Simulation summary

Task: estimate the ωB97M-V//ωB97X-D3(BJ) result for the gas-phase dissociation ZrCl2(NEt2)⁻ → ZrCl(NEt2) + Cl⁻ (remark: not checked against measurements; a ground state's spin is unsure).
Answer: dissociation energy at 0 K 2.70 eV

Q: What does ωB97M-V//ωB97X-D3(BJ) give for the gas-phase dissociation TaCl2(OEt)⁺ → TaCl2⁺ + OEt (remark: not checked against measurements; a structure keeps a stray imaginary mode)?
A: The dissociation energy at 0 K is 5.98 eV.

Task: estimate the ωB97M-V//ωB97X-D3(BJ) result for the dissociation of gaseous HfO(OH)2⁺ into Hf(OH)2 and O⁺ (remark: not checked against measurements).
Answer: dissociation energy at 0 K 11.47 eV

Task: estimate the ωB97M-V//ωB97X-D3(BJ) result for the gas-phase dissociation InCl(OEt)⁺ → In(OEt)⁺ + Cl (remark: not checked against measurements; the ion is at best metastable).
Answer: dissociation energy at 0 K 2.69 eV

Task: estimate the ωB97M-V//ωB97X-D3(BJ) result for Mo(O)HCl⁺(g) dissociating from its rearranged geometry to MoOCl(g) and H⁺(g) (remark: not checked against measurements).
Answer: dissociation energy at 0 K 7.92 eV

Q: What does ωB97M-V//ωB97X-D3(BJ) give for loss of neutral SH from Ti(SH)2⁻ to form Ti(SH)⁻ in the gas phase (remark: not checked against measurements; a ground state's spin is unsure)?
A: The dissociation energy at 0 K is 4.04 eV.

Task: estimate the ωB97M-V//ωB97X-D3(BJ) result for the gas-phase dissociation AlMe(NMe2)⁺ → AlMe + NMe2⁺ (remark: not checked against measurements; a ground state's spin is unsure; the ion is taken intact, though it has a lower isomer).
Answer: dissociation energy at 0 K 4.93 eV

Task: estimate the ωB97M-V//ωB97X-D3(BJ) result for the gas-phase dissociation Cu(NH2)(acac)⁻ → Cu(acac) + NH2⁻ (acac: acetylacetonato) (remark: not checked against measurements; the double hybrid and the other functionals disagree).
Answer: dissociation energy at 0 K 3.21 eV

Q: What does ωB97M-V//ωB97X-D3(BJ) give for the gas-phase dissociation Co(O2CH)⁻ (rearranged) → Co + O2CH⁻ (remark: not checked against measurements)?
A: The dissociation energy at 0 K is 1.90 eV.

Q: What does ωB97M-V//ωB97X-D3(BJ) give for the dissociation of gaseous AsHBr⁺ into AsH and Br⁺ (remark: not checked against measurements)?
A: The dissociation energy at 0 K is 5.52 eV.

Task: estimate the ωB97M-V//ωB97X-D3(BJ) result for the gas-phase dissociation GeMe3(NEt2)⁺ → GeMe3⁺ + NEt2 (remark: not checked against measurements).
Answer: dissociation energy at 0 K 2.34 eV

Task: estimate the ωB97M-V//ωB97X-D3(BJ) result for the gas-phase dissociation InH(OEt)⁻ → In(OEt) + H⁻ (remark: not checked against measurements).
Answer: dissociation energy at 0 K 2.02 eV

Task: estimate the ωB97M-V//ωB97X-D3(BJ) result for the gas-phase dissociation ZnMePh⁺ → ZnPh⁺ + CH3 (remark: not checked against measurements).
Answer: dissociation energy at 0 K 1.69 eV

Task: estimate the ωB97M-V//ωB97X-D3(BJ) result for the gas-phase dissociation ScCl2(NHMe)⁺ → ScCl(NHMe) + Cl⁺ (remark: not checked against measurements).
Answer: dissociation energy at 0 K 9.67 eV

Q: What does ωB97M-V//ωB97X-D3(BJ) give for the dissociation of gaseous IrClBr3⁺ into IrClBr2 and Br⁺ (remark: not checked against measurements)?
A: The dissociation energy at 0 K is 4.31 eV.

Q: What does ωB97M-V//ωB97X-D3(BJ) give for the gas-phase dissociation PH2(CF3)⁻ → PH(CF3)⁻ + H (remark: not checked against measurements; the ion is at best metastable)?
A: The dissociation energy at 0 K is 0.79 eV.

Task: estimate the ωB97M-V//ωB97X-D3(BJ) result for the gas-phase dissociation AsH2(NCO)⁻ → AsH2⁻ + NCO (remark: not checked against measurements).
Answer: dissociation energy at 0 K 2.64 eV

Task: estimate the ωB97M-V//ωB97X-D3(BJ) result for the gas-phase dissociation Zn(OH)(acac)⁺ → Zn(OH)⁺ + acac (acac: acetylacetonato) (remark: not checked against measurements).
Answer: dissociation energy at 0 K 4.16 eV

Q: What does ωB97M-V//ωB97X-D3(BJ) give for the unimolecular decomposition CFClI2⁻ → Cl + CFI2⁻ in vacuum (remark: not checked against measurements)?
A: The dissociation energy at 0 K is 2.40 eV.

Task: estimate the ωB97M-V//ωB97X-D3(BJ) result for the gas-phase reaction GeH2I⁻ → GeHI + H⁻ (remark: not checked against measurements).
Answer: dissociation energy at 0 K 3.69 eV

Q: What does ωB97M-V//ωB97X-D3(BJ) give for the gas-phase dissociation SiCl(NMe2)⁻ → Si(NMe2) + Cl⁻ (remark: not checked against measurements)?
A: The dissociation energy at 0 K is 1.16 eV.

Task: estimate the ωB97M-V//ωB97X-D3(BJ) result for the gas-phase dissociation AlF3(OMe2)⁺ (in loosely held pieces) → AlF3⁺ + Me2O (remark: not checked against measurements; unsure, as CCSD(T) disagrees).
Answer: dissociation energy at 0 K 4.73 eV

Q: What does ωB97M-V//ωB97X-D3(BJ) give for the gas-phase dissociation ZnEt(nPr)⁺ → ZnEt⁺ + nPr (remark: not checked against measurements)?
A: The dissociation energy at 0 K is 1.71 eV.

Q: What does ωB97M-V//ωB97X-D3(BJ) give for the gas-phase dissociation HfI(NMe2)3⁻ → Hf(NMe2)3 + I⁻ (remark: not checked against measurements; the ion is at best metastable; a dipole-bound anion wouldn't show in this basis)?
A: The dissociation energy at 0 K is 1.11 eV.